Within r2SCAN+rVV10, Br₅In₃Sn (P2₁2₁2₁) is found to have a distance to the next valence band of 0.01 eV.
C₁₄H₈Cl₂O₂ (P2/c) was studied in r2SCAN+rVV10, where its distance to the next valence band equals 0.00 eV.
Na4AgBr5 (Immm) was studied in r2SCAN+rVV10, where its distance to the next valence band equals 0.24 eV.
AgF₄KMg (I4mm) was studied in r2SCAN meta-GGA, where its distance to the next valence band equals 0.01 eV.
As₃Ca₂ (P2/c) was studied in r2SCAN meta-GGA, where its distance to the next valence band equals 0.04 eV.
Ca2Bi2O7 (Imma) was studied in r2SCAN meta-GGA, where its distance to the next valence band equals 0.00 eV.
C₁₁H₁₅N₃O₄S (P1̄) was studied in r2SCAN+rVV10, where its distance to the next valence band equals 0.01 eV.
Within r2SCAN meta-GGA, Cl₃KMg (P4/mbm) is found to have a distance to the next valence band of 0.00 eV.
Sr4AsPBr2 (P2/m) was studied in r2SCAN+rVV10, where its distance to the next valence band equals 0.01 eV.
Cl₅K₂ORe (Pnma) was studied in r2SCAN+rVV10, where its distance to the next valence band equals 0.00 eV.
Within r2SCAN+rVV10, C₁₀H₆N₂S₃ (P2₁) is found to have a distance to the next valence band of 0.00 eV.
Within r2SCAN meta-GGA, PdPtS₂ (Pmmm) is found to have a distance to the next valence band of 0.00 eV.
CCaO₅Te (Pbca) was studied in r2SCAN meta-GGA, where its distance to the next valence band equals 0.00 eV.
Cs2Mo5O16 (C2/c) was studied in r2SCAN meta-GGA, where its distance to the next valence band equals 0.00 eV.
Within r2SCAN meta-GGA, TeSe2O6 (P21/c) is found to have a distance to the next valence band of 1.00 eV.
Within r2SCAN+rVV10, Ba6As3Br2Cl (P-3m1) is found to have a distance to the next valence band of 0.00 eV.